| Formula | System | Theory | Remark | Result |
|---|---|---|---|---|
| amorphous InGaZnO4 (cooled at 3 K/ps) | Ga atom (bonded to 4 O; 3.25 Å from the defect) at interstitial H (charge -1; as H on metal; nearest metals In at 1.8 Å, Ga at 2.7 Å, Zn at 2.9 Å, Ga at 2.9 Å and In at 2.9 Å) | LAK on r2SCAN geometries | such values missed their lab check; a learned potential made the glass; usually not the lowest form at this charge; includes a lasting rearrangement of the glass | C_Q (e²qQ/h) of ⁷¹Ga 27.6 MHz |
| amorphous Ga2O3 | Ga atom (bonded to 5 O; 3.31 Å from the defect) at interstitial H (charge +1; as a hydroxyl; nearest metals Ga at 2.5 Å, Ga at 2.6 Å, Ga at 2.6 Å, Ga at 3.2 Å and Ga at 3.3 Å) | LAK on r2SCAN geometries | such values missed their lab check; a learned potential made the glass | C_Q (e²qQ/h) of ⁷¹Ga -8.6 MHz |
| amorphous mixed oxide of indium, gallium and zinc in the atomic proportions 1:3:6 | Ga atom (bonded to 5 O; 3.85 Å from the defect) at interstitial H (charge +1; as a hydroxyl; nearest metals Zn at 2.4 Å, Zn at 2.5 Å, Zn at 2.5 Å, Zn at 2.6 Å and Ga at 2.8 Å) | DFT-r2SCAN | such values missed their lab check; a learned potential made the glass; the sign means little, as η is near 1 | C_Q (e²qQ/h) of ⁷¹Ga -18.5 MHz; η (EFG) 0.99 |
| amorphous mixed oxide of indium, gallium and zinc in the atomic proportions 1:3:2 | Ga atom (bonded to 4 O at 1.83 to 1.93 Å), defect-free, quenched sample 2 | r2SCAN with semicore states | such values missed their lab check; a learned potential made the glass | C_Q (e²qQ/h) of ⁷¹Ga 18.7 MHz |